Calculated properties

amorphous Zr66Ta34 oxide by r2SCAN+rVV10 (remark: a learned potential made the glass) → density (d) 6.486 g/cm^3, Young modulus 121.936 GPa, ⟨CN_cation⟩ 6.335, average bond length 2.084 Å, E_form -3.425 eV/atom